Relaxed structures from a DFT study of N on C's site next to S on C's site in SiC (P63mc)

They can include metastable forms and reference structures, such as a clean host or a free molecule. Learned potentials proposed many of the starting structures, and made any amorphous part.

A periodic cell (C198NSSi200, charge +1), relaxed in DD-r2SCAN (15.1% exact exchange):
400
Lattice="15.3472 0 0 -7.6736 13.2911 0 0 0 20.0951" pbc="T T T"
Si -0.002 0.003 0.003
Si 9.209 0.003 0.003
Si 12.277 0.011 0.006
Si 1.51 2.628 0.005
Si 4.604 2.64 0.009
Si 7.698 2.628 0.005
Si 10.748 2.657 0.004
Si 13.806 2.657 0.004
Si -3.07 5.317 0.002
Si -0.036 5.311 0.005
Si 9.244 5.311 0.005
Si -4.603 7.979 0.003
Si -1.537 7.979 0.003
Si 1.53 7.985 0.007
Si 7.678 7.985 0.007
Si -6.143 10.639 0.001
Si -3.07 10.633 0.002
Si 0.003 10.639 0.001
Si 3.07 10.663 0.033
Si 6.137 10.663 0.033
Si -4.606 13.285 0.001
Si -1.533 13.285 0.001
Si 2.867 5.193 0.082
Si 6.341 5.193 0.082
Si 4.604 8.613 0.299
C 0.007 0.021 1.886
C 9.2 0.021 1.886
C 12.277 0.012 1.892
C 4.604 2.648 1.886
C -1.536 2.666 1.888
C 1.532 2.657 1.888
C 7.675 2.657 1.888
C 10.743 2.666 1.888
C -3.07 5.321 1.886
C -0.003 5.318 1.889
C 3.053 5.292 1.91
C 6.154 5.292 1.91
C 9.21 5.318 1.889
C -1.528 7.976 1.886
C 1.57 7.978 1.889
C 7.637 7.978 1.889
C 10.735 7.976 1.886
C -6.132 10.633 1.884
C -3.07 10.632 1.885
C -0.007 10.633 1.884
C 3.003 10.698 1.91
C 6.204 10.698 1.91
C -4.605 13.289 1.885
C -1.535 13.289 1.885
N 4.604 7.812 1.978
Si 4.604 9.838 2.349
Si -0.004 1.777 2.52
Si 3.064 1.762 2.519
Si 6.143 1.762 2.519
Si 9.211 1.777 2.52
Si 12.277 1.779 2.519
Si -1.541 4.433 2.521
Si 1.506 4.41 2.544
Si 4.604 4.402 2.527
Si 7.702 4.41 2.544
Si 10.749 4.433 2.521
Si -3.07 7.091 2.517
Si 0.006 7.09 2.52
Si 3.06 7.052 2.543
Si 6.147 7.052 2.543
Si 9.201 7.09 2.52
Si -4.603 9.75 2.515
Si -1.537 9.75 2.515
Si 1.526 9.768 2.527
Si 7.681 9.768 2.527
Si -6.143 12.407 2.515
Si -3.07 12.402 2.515
Si 0.003 12.407 2.515
Si 3.054 12.438 2.533
Si 6.153 12.438 2.533
C 4.604 9.739 4.323
C -0.002 1.775 4.408
C 3.068 1.771 4.406
C 6.14 1.771 4.406
C 9.209 1.775 4.408
C 12.277 1.779 4.408
C -1.536 4.433 4.408
C 1.529 4.426 4.418
C 4.604 4.426 4.406
C 7.678 4.426 4.418
C 10.743 4.433 4.408
C -3.07 7.09 4.404
C 0.001 7.088 4.405
C 3.07 7.082 4.404
C 6.137 7.082 4.404
C 9.206 7.088 4.405
C -4.605 9.748 4.404
C -1.535 9.748 4.404
C 1.53 9.745 4.407
C 7.677 9.745 4.407
C -6.141 12.406 4.405
C -3.07 12.405 4.404
C 0.002 12.406 4.405
C 3.071 12.416 4.414
C 6.136 12.416 4.414
Si -0.002 0.001 5.031
Si 9.209 0.001 5.031
Si 12.277 0.007 5.034
Si -1.536 2.66 5.03
Si 1.532 2.652 5.035
Si 4.604 2.65 5.03
Si 7.676 2.652 5.035
Si 10.744 2.66 5.03
Si -3.07 5.319 5.03
Si -0.006 5.318 5.034
Si 3.068 5.311 5.034
Si 6.139 5.311 5.034
Si 9.213 5.318 5.034
Si -4.604 7.977 5.026
Si -1.536 7.977 5.026
Si 1.531 7.978 5.029
Si 4.604 7.992 5.007
Si 7.676 7.978 5.029
Si -6.139 10.634 5.027
Si -3.07 10.633 5.026
Si -0.001 10.634 5.027
Si 3.081 10.629 4.999
Si 6.127 10.629 4.999
Si -4.606 13.288 5.027
Si -1.534 13.288 5.027
C 0 0.001 6.912
C 3.069 -0.001 6.909
C 6.139 -0.001 6.909
C 9.207 0.001 6.912
C 12.277 0.004 6.914
C -1.535 2.66 6.912
C 1.534 2.657 6.914
C 4.604 2.657 6.91
C 7.673 2.657 6.914
C 10.742 2.66 6.912
C -3.07 5.318 6.911
C -0.001 5.317 6.913
C 3.069 5.316 6.91
C 6.138 5.316 6.91
C 9.209 5.317 6.913
C -4.605 7.975 6.908
C -1.535 7.975 6.908
C 1.535 7.974 6.908
C 4.604 7.978 6.894
C 7.672 7.974 6.908
C -6.139 10.633 6.909
C -3.07 10.633 6.909
C 0 10.633 6.909
C 3.074 10.631 6.893
C 6.133 10.631 6.893
Si 1.534 0.884 7.541
Si 4.604 0.883 7.538
Si 7.673 0.884 7.541
Si 10.743 0.887 7.54
Si 13.812 0.887 7.54
Si -0.001 3.544 7.54
Si 3.069 3.542 7.54
Si 6.138 3.542 7.54
Si 9.209 3.544 7.54
Si 12.277 3.545 7.54
Si -1.536 6.204 7.54
Si 1.533 6.203 7.538
Si 4.604 6.207 7.532
Si 7.674 6.203 7.538
Si 10.744 6.204 7.54
Si -3.07 8.862 7.537
Si -0.001 8.862 7.537
Si 3.071 8.864 7.53
Si 6.137 8.864 7.53
Si 9.208 8.862 7.537
Si -4.605 11.518 7.538
Si -1.535 11.518 7.538
Si 1.538 11.518 7.53
Si 4.604 11.519 7.53
Si 7.669 11.518 7.53
C 1.535 0.885 9.428
C 4.604 0.885 9.427
C 7.673 0.885 9.428
C 10.742 0.887 9.429
C 13.812 0.887 9.429
C 0 3.545 9.428
C 3.069 3.544 9.427
C 6.138 3.544 9.427
C 9.208 3.545 9.428
C 12.277 3.545 9.429
C -1.536 6.204 9.428
C 1.534 6.203 9.426
C 4.604 6.205 9.422
C 7.673 6.203 9.426
C 10.743 6.204 9.428
C -3.07 8.861 9.427
C -0.001 8.861 9.425
C 3.069 8.862 9.421
C 6.138 8.862 9.421
C 9.208 8.861 9.425
C -4.605 11.519 9.427
C -1.535 11.519 9.427
C 1.536 11.518 9.422
C 4.604 11.519 9.422
C 7.672 11.518 9.422
Si 3.069 -0.001 10.048
Si 6.138 -0.001 10.048
Si 9.208 -0.001 10.046
Si 12.277 0 10.046
Si 15.346 -0.001 10.046
Si -1.536 2.658 10.048
Si 1.534 2.657 10.046
Si 4.604 2.656 10.046
Si 7.673 2.657 10.046
Si 10.743 2.658 10.048
Si -3.07 5.317 10.048
Si -0.002 5.317 10.046
Si 3.069 5.317 10.042
Si 6.138 5.317 10.042
Si 9.209 5.317 10.046
Si -4.604 7.976 10.047
Si -1.536 7.976 10.047
Si 1.534 7.977 10.043
Si 4.604 7.977 10.04
Si 7.673 7.977 10.043
Si -6.141 10.633 10.045
Si -3.07 10.633 10.048
Si 0.001 10.633 10.045
Si 3.069 10.634 10.042
Si 6.138 10.634 10.042
C 0 -0.001 11.931
C 3.069 -0.001 11.933
C 6.138 -0.001 11.933
C 9.208 -0.001 11.931
C 12.277 0 11.931
C -1.535 2.659 11.932
C 1.534 2.657 11.93
C 4.604 2.656 11.93
C 7.673 2.657 11.93
C 10.743 2.659 11.932
C -3.07 5.317 11.932
C -0.002 5.317 11.929
C 3.068 5.316 11.928
C 6.139 5.316 11.928
C 9.209 5.317 11.929
C -4.604 7.976 11.931
C -1.535 7.976 11.931
C 1.533 7.976 11.928
C 4.604 7.977 11.926
C 7.674 7.976 11.928
C -6.14 10.633 11.931
C -3.07 10.633 11.932
C 0 10.633 11.931
C 3.068 10.634 11.927
C 6.139 10.634 11.927
Si 1.53 4.428 12.549
Si 4.604 4.428 12.548
Si 7.677 4.428 12.549
Si 3.067 7.091 12.548
Si 6.14 7.091 12.548
Si 4.604 9.753 12.549
Si -0.002 1.771 12.557
Si 3.068 1.771 12.557
Si 6.139 1.771 12.557
Si 9.209 1.771 12.557
Si 12.277 1.772 12.558
Si -1.536 4.43 12.557
Si 10.744 4.43 12.557
Si -3.07 7.09 12.559
Si -0.002 7.09 12.556
Si 9.209 7.09 12.556
Si -4.605 9.748 12.559
Si -1.535 9.748 12.559
Si 1.534 9.748 12.557
Si 7.673 9.748 12.557
Si -6.14 12.405 12.559
Si -3.07 12.404 12.56
Si 0 12.405 12.559
Si 3.069 12.405 12.558
Si 6.138 12.405 12.558
C -0.002 1.772 14.448
C 9.209 1.772 14.448
C 12.277 1.773 14.448
C -1.537 4.43 14.449
C 1.526 4.426 14.44
C 4.604 4.429 14.442
C 7.681 4.426 14.44
C 10.744 4.43 14.449
C -0.001 7.088 14.448
C 3.068 7.09 14.441
C 6.139 7.09 14.441
C 9.209 7.088 14.448
C 4.604 9.758 14.439
C 3.069 12.406 14.449
C 6.138 12.406 14.449
C 3.069 1.772 14.45
C 6.139 1.772 14.45
C -3.07 7.089 14.45
C -4.605 9.747 14.45
C -1.535 9.747 14.45
C 1.535 9.747 14.45
C 7.672 9.747 14.45
C -6.14 12.405 14.45
C -3.07 12.405 14.451
C 0 12.405 14.45
Si 3.056 5.31 15.031
Si 6.151 5.31 15.031
Si 4.604 7.994 15.034
Si 9.209 0 15.069
Si 12.277 0.001 15.069
Si 15.346 0 15.069
Si 1.531 2.654 15.064
Si 4.604 2.654 15.064
Si 7.677 2.654 15.064
Si 10.744 2.658 15.068
Si 13.811 2.658 15.068
Si -3.07 5.317 15.068
Si -0.006 5.317 15.064
Si 9.213 5.317 15.064
Si -4.604 7.976 15.069
Si -1.536 7.976 15.069
Si 1.531 7.976 15.065
Si 7.676 7.976 15.065
Si -6.139 10.633 15.071
Si -3.07 10.633 15.07
Si -0.001 10.633 15.071
Si 3.068 10.637 15.071
Si 6.14 10.637 15.071
Si -4.605 13.289 15.069
Si -1.535 13.289 15.069
C 3.055 5.308 16.932
C 6.152 5.308 16.932
C 4.604 7.993 16.928
C -0.002 0.002 16.953
C 3.068 0 16.955
C 6.139 0 16.955
C 9.21 0.002 16.953
C 12.277 0.003 16.952
C -1.536 2.659 16.954
C 1.532 2.658 16.953
C 4.604 2.658 16.958
C 7.676 2.658 16.953
C 10.744 2.659 16.954
C -3.07 5.316 16.954
C -0.003 5.314 16.953
C 9.21 5.314 16.953
C -4.605 7.975 16.956
C -1.535 7.975 16.956
C 1.534 7.973 16.954
C 7.673 7.973 16.954
C -3.07 10.633 16.956
C 0.001 10.633 16.957
C 3.07 10.633 16.959
C 6.137 10.633 16.959
C 9.206 10.633 16.957
Si 4.604 6.208 17.344
Si 1.532 0.881 17.581
Si 4.604 0.879 17.583
Si 7.676 0.881 17.581
Si 10.744 0.886 17.584
Si 13.811 0.887 17.584
Si -0.006 3.542 17.581
Si 3.064 3.532 17.572
Si 6.143 3.532 17.572
Si 9.213 3.542 17.581
Si 12.277 3.544 17.583
Si -1.539 6.204 17.581
Si 1.521 6.205 17.572
Si 7.686 6.205 17.572
Si 10.746 6.204 17.581
Si -3.07 8.862 17.584
Si -0.002 8.863 17.585
Si 3.062 8.866 17.587
Si 6.146 8.866 17.587
Si 9.209 8.863 17.585
Si -4.605 11.517 17.584
Si -1.535 11.517 17.584
Si 1.534 11.523 17.59
Si 4.604 11.527 17.59
Si 7.673 11.523 17.59
C 1.533 0.879 19.472
C 4.604 0.883 19.474
C 7.674 0.879 19.472
C 10.742 0.892 19.476
C 13.813 0.892 19.476
C -0.005 3.543 19.475
C 3.054 3.514 19.472
C 6.153 3.514 19.472
C 9.212 3.543 19.475
C 12.277 3.547 19.475
C -1.544 6.206 19.473
C 1.505 6.199 19.474
C 7.702 6.199 19.474
C 10.751 6.206 19.473
S 4.604 6.288 19.523
C -3.07 8.861 19.476
C -0.001 8.86 19.478
C 3.023 8.885 19.471
C 6.184 8.885 19.471
C 9.209 8.86 19.478
C -4.604 11.517 19.474
C -1.536 11.517 19.474
C 1.528 11.536 19.475
C 4.604 11.542 19.476
C 7.679 11.536 19.475

A periodic cell (C198NSSi200, net moment 1 μB), relaxed in DD-r2SCAN (15.1% exact exchange):
400
Lattice="15.3472 0 0 -7.6736 13.2911 0 0 0 20.0951" pbc="T T T"
Si -0.001 0.001 0.002
Si 3.069 0 0
Si 12.276 0.001 -0.001
Si 1.533 2.66 0
Si 13.81 2.659 0
Si -3.071 5.316 -0.002
Si -0.002 5.318 0.001
Si -4.604 7.975 0
Si -1.535 7.975 0.001
Si 1.533 7.976 0.001
Si 4.602 7.976 0
Si 7.674 7.975 0
Si -6.139 10.633 0.002
Si -3.069 10.633 0
Si 0 10.634 -0.002
Si 3.068 10.634 0
Si 6.138 10.633 0.002
C 0 0 1.884
C 3.069 -0.001 1.881
C 9.208 -0.001 1.879
C 12.277 0.001 1.883
C -1.536 2.659 1.883
C 1.533 2.66 1.882
C 4.603 2.659 1.878
C 7.675 2.658 1.877
C 10.743 2.659 1.879
C -3.07 5.317 1.882
C -0.001 5.318 1.884
C 3.065 5.319 1.876
C 6.138 5.317 1.878
C 9.212 5.318 1.874
C -4.604 7.975 1.883
C -1.535 7.975 1.884
C 1.533 7.976 1.884
C 4.602 7.976 1.882
C 7.674 7.976 1.881
C -6.139 10.633 1.884
C -3.069 10.632 1.883
C 0 10.633 1.882
C 3.068 10.634 1.883
C 6.138 10.633 1.884
C -1.535 13.288 1.874
Si -0.001 1.773 2.512
Si 3.068 1.772 2.51
Si 6.139 1.767 2.502
Si 9.21 1.771 2.509
Si 12.276 1.773 2.512
Si -1.536 4.431 2.513
Si 1.534 4.431 2.511
Si 4.599 4.434 2.503
Si 7.678 4.433 2.502
Si 10.742 4.43 2.511
Si -3.07 7.088 2.512
Si -0.001 7.089 2.513
Si 3.068 7.089 2.511
Si 6.138 7.091 2.51
Si 9.208 7.088 2.509
Si -4.604 9.747 2.512
Si -1.535 9.748 2.512
Si 1.534 9.748 2.513
Si 4.603 9.747 2.512
Si 7.673 9.747 2.512
Si -6.139 12.406 2.512
Si -3.069 12.405 2.509
Si 0 12.406 2.51
Si 3.068 12.406 2.512
Si 6.138 12.406 2.512
C -0.001 1.772 4.401
C 3.069 1.773 4.393
C 6.139 1.755 4.382
C 9.21 1.771 4.392
C 12.277 1.773 4.402
C -1.536 4.431 4.403
C 1.532 4.431 4.402
C 4.587 4.44 4.383
C 7.689 4.439 4.382
C 10.744 4.43 4.402
C -3.07 7.088 4.403
C -0.001 7.089 4.403
C 3.068 7.091 4.402
C 6.138 7.089 4.393
C 9.209 7.091 4.4
C -4.604 9.747 4.403
C -1.535 9.747 4.403
C 1.534 9.748 4.403
C 4.604 9.748 4.401
C 7.673 9.748 4.401
C -6.14 12.405 4.401
C -3.071 12.403 4.4
C 0.001 12.404 4.402
C 3.069 12.406 4.402
C 6.139 12.405 4.401
Si -0.001 0 5.021
Si 3.069 0.004 5.017
Si 9.208 0.005 5.024
Si 12.277 0.001 5.021
Si -1.536 2.658 5.022
Si 1.537 2.656 5.017
Si 4.624 2.67 5.005
Si 7.658 2.667 5.006
Si 10.739 2.656 5.024
Si -0.002 5.316 5.023
Si 3.067 5.318 5.017
Si 6.139 5.294 5.005
Si 9.209 5.318 5.016
Si 12.276 5.315 5.024
Si -4.605 7.975 5.022
Si -1.536 7.975 5.023
Si 1.534 7.976 5.023
Si 4.607 7.974 5.017
Si 7.67 7.973 5.017
Si -6.139 10.633 5.021
Si -3.07 10.634 5.022
Si 0.001 10.635 5.024
Si 3.069 10.634 5.022
Si 6.138 10.633 5.021
Si -1.536 13.289 5.016
C -0.001 -0.001 6.907
C 6.136 0.004 6.908
C 12.28 -0.001 6.905
C 4.556 2.632 6.894
C 7.723 2.63 6.89
C -1.535 2.657 6.905
C 1.527 2.658 6.906
C 10.748 2.658 6.911
C -3.071 5.316 6.91
C -0.001 5.318 6.908
C 3.071 5.316 6.913
C 9.204 5.317 6.908
C 6.138 5.372 6.894
C -4.604 7.974 6.909
C -1.535 7.975 6.908
C 1.533 7.976 6.908
C 4.601 7.981 6.906
C 7.676 7.982 6.905
C -6.139 10.633 6.906
C -3.069 10.633 6.909
C 0 10.634 6.91
C 3.071 10.634 6.905
C 6.139 10.634 6.907
C -4.61 13.286 6.905
C 1.537 13.287 6.911
Si 6.142 3.542 7.09
Si 1.533 0.886 7.532
Si 4.592 0.878 7.529
Si 7.68 0.881 7.541
Si 10.746 0.884 7.54
Si 13.812 0.885 7.535
Si -0.006 3.544 7.531
Si 3.057 3.539 7.529
Si 9.216 3.542 7.541
Si 12.281 3.542 7.54
Si -1.537 6.203 7.536
Si 1.531 6.205 7.534
Si 4.603 6.216 7.529
Si 7.675 6.217 7.529
Si 10.742 6.201 7.536
Si -3.069 8.861 7.535
Si -0.002 8.863 7.536
Si 3.067 8.866 7.531
Si 6.138 8.863 7.532
Si 9.21 8.864 7.531
Si -4.606 11.516 7.531
Si -1.534 11.521 7.536
Si 1.538 11.518 7.54
Si 4.604 11.52 7.535
Si 7.673 11.519 7.534
C 7.67 0.829 9.425
C 1.532 0.884 9.428
C 4.587 0.861 9.432
C 10.762 0.875 9.428
C 13.817 0.885 9.428
C -0.006 3.547 9.424
C 3.037 3.549 9.431
S 6.22 3.498 9.427
C 12.294 3.541 9.427
C 9.256 3.576 9.425
C -1.536 6.204 9.427
C 1.531 6.205 9.427
C 4.584 6.228 9.431
C 7.687 6.23 9.432
C 10.744 6.205 9.431
C -3.069 8.861 9.428
C -0.002 8.861 9.427
C 3.064 8.865 9.424
C 6.139 8.865 9.428
C 9.215 8.867 9.425
C -4.606 11.51 9.425
C -1.536 11.517 9.431
C 1.546 11.507 9.427
C 4.608 11.516 9.428
C 7.675 11.518 9.427
Si -1.534 2.657 10.048
Si -0.006 5.318 10.047
Si 12.28 5.31 10.047
Si -4.6 7.974 10.048
Si -1.535 7.975 10.047
Si 1.531 7.979 10.047
Si -6.139 10.633 10.048
Si -3.067 10.63 10.048
Si 0.007 10.634 10.046
Si 3.071 10.633 10.048
Si 6.139 10.637 10.049
Si 7.67 13.289 10.049
Si 4.423 2.559 10.118
Si 10.761 2.643 10.08
Si 1.501 2.654 10.051
Si 3.055 5.325 10.057
Si 9.218 5.317 10.054
Si 6.134 5.523 10.118
Si 4.591 8.006 10.051
Si 7.685 8.004 10.051
Si -4.624 13.267 10.051
Si -1.53 13.282 10.054
Si 1.557 13.283 10.08
Si 4.612 13.287 10.05
Si 8.199 2.355 10.329
C 6.158 0.03 11.939
C -1.515 2.655 11.934
C 1.531 2.657 11.936
C -3.067 5.323 11.932
C -0.003 5.318 11.932
C 3.06 5.322 11.936
C 9.192 5.285 11.939
C -1.537 7.976 11.932
C 1.532 7.977 11.932
C 4.603 7.978 11.936
C 7.675 7.977 11.937
C 10.739 7.969 11.933
C -6.136 10.631 11.933
C -3.066 10.639 11.933
C -0.004 10.628 11.932
C 3.082 10.618 11.934
C 6.144 10.63 11.935
C -7.669 13.288 11.935
C -4.606 13.289 11.937
C 4.613 13.286 11.938
C 4.576 2.658 11.957
N 7.54 2.736 12.035
C 10.828 2.684 11.958
C 6.126 5.341 11.957
C 1.555 13.205 11.958
Si 9.274 1.734 12.385
Si 0.002 1.768 12.565
Si 3.04 1.76 12.587
Si 6.102 1.785 12.591
Si 12.309 1.77 12.578
Si -1.536 4.427 12.561
Si 1.524 4.431 12.565
Si 4.582 4.443 12.572
Si 10.763 4.427 12.573
Si 7.644 4.456 12.591
Si -3.067 7.089 12.56
Si -0.003 7.09 12.561
Si 3.063 7.097 12.565
Si 6.135 7.12 12.587
Si 9.205 7.082 12.567
Si -4.603 9.746 12.563
Si -1.534 9.745 12.56
Si 4.609 9.747 12.565
Si 1.537 9.75 12.561
Si 7.678 9.751 12.567
Si -6.14 12.4 12.567
Si -3.065 12.411 12.566
Si 0.013 12.389 12.573
Si 3.087 12.379 12.578
Si 6.143 12.403 12.564
C 9.2 1.777 14.37
C 0 1.771 14.455
C 3.063 1.771 14.464
C 6.133 1.777 14.453
C 12.285 1.766 14.46
C -1.536 4.429 14.451
C 1.532 4.43 14.453
C 4.6 4.433 14.453
C 7.667 4.433 14.453
C 10.742 4.435 14.455
C -3.069 7.089 14.45
C -0.001 7.089 14.451
C 3.068 7.091 14.453
C 6.137 7.095 14.464
C 9.206 7.089 14.453
C -4.604 9.747 14.451
C -1.535 9.747 14.45
C 1.535 9.749 14.451
C 4.606 9.748 14.455
C 7.675 9.747 14.455
C -6.138 12.404 14.455
C -3.07 12.407 14.453
C -0.004 12.403 14.455
C 3.079 12.402 14.46
C 6.143 12.403 14.455
Si 9.21 0.015 15.045
Si 10.731 2.65 15.045
Si 0 -0.001 15.077
Si 1.527 2.659 15.081
Si 4.598 2.661 15.081
Si 7.688 2.65 15.054
Si 13.812 2.657 15.077
Si -3.07 5.317 15.074
Si -0.004 5.317 15.073
Si 3.062 5.321 15.076
Si 6.133 5.321 15.081
Si 9.212 5.318 15.076
Si -4.603 7.975 15.072
Si -1.536 7.975 15.072
Si 1.532 7.978 15.073
Si 4.6 7.981 15.081
Si 7.676 7.979 15.08
Si -6.138 10.632 15.076
Si -3.069 10.632 15.072
Si 0 10.633 15.074
Si 3.07 10.634 15.077
Si 6.14 10.634 15.077
Si -4.606 13.287 15.08
Si -1.534 13.288 15.076
Si 4.609 13.288 15.08
C 9.209 0.006 16.939
C 7.676 2.657 16.941
C 10.738 2.655 16.939
C 0 0 16.959
C 3.069 -0.001 16.959
C 6.138 0.002 16.955
C 12.28 -0.001 16.961
C -1.534 2.658 16.958
C 1.532 2.66 16.96
C 4.602 2.659 16.957
C -3.07 5.317 16.955
C -0.002 5.317 16.956
C 3.067 5.318 16.957
C 6.137 5.318 16.957
C 9.206 5.317 16.955
C -4.605 7.975 16.955
C -1.535 7.975 16.956
C 1.533 7.976 16.956
C 4.602 7.976 16.96
C 7.674 7.976 16.959
C -6.139 10.633 16.958
C -3.07 10.633 16.955
C -0.001 10.633 16.955
C 3.07 10.633 16.958
C 6.139 10.633 16.959
Si 1.533 0.886 17.588
Si 4.603 0.886 17.586
Si 7.677 0.887 17.577
Si 10.742 0.887 17.578
Si 13.812 0.886 17.588
Si -0.003 3.546 17.588
Si 3.067 3.546 17.587
Si 6.141 3.543 17.58
Si 9.209 3.542 17.577
Si 12.273 3.542 17.578
Si -1.536 6.203 17.585
Si 1.531 6.205 17.585
Si 4.602 6.204 17.587
Si 7.674 6.203 17.586
Si 10.743 6.203 17.583
Si -3.07 8.861 17.585
Si -0.001 8.862 17.585
Si 3.067 8.863 17.588
Si 6.138 8.862 17.588
Si 9.209 8.861 17.587
Si -4.604 11.518 17.587
Si -1.535 11.519 17.583
Si 1.534 11.524 17.578
Si 4.604 11.519 17.588
Si 7.674 11.519 17.588
C 1.534 0.887 19.475
C 4.603 0.886 19.472
C 7.674 0.886 19.467
C 10.742 0.887 19.469
C 13.813 0.887 19.476
C -0.002 3.546 19.475
C 3.068 3.545 19.473
C 6.14 3.544 19.468
C 9.208 3.544 19.467
C 12.276 3.544 19.469
C -1.536 6.203 19.474
C 1.532 6.204 19.472
C 4.603 6.203 19.473
C 7.673 6.203 19.472
C 10.744 6.204 19.47
C -3.07 8.861 19.473
C -0.001 8.861 19.474
C 3.067 8.861 19.475
C 6.138 8.861 19.475
C 9.209 8.861 19.474
C -4.604 11.519 19.474
C -1.535 11.518 19.47
C 1.534 11.521 19.469
C 4.604 11.519 19.476
C 7.674 11.519 19.476
Si 6.14 -0.001 20.089
Si 9.208 0.001 20.092
Si 4.604 2.659 20.093
Si 7.675 2.658 20.09
Si 10.742 2.658 20.092
Si 3.066 5.319 20.092
Si 6.138 5.316 20.093
Si 9.21 5.317 20.089
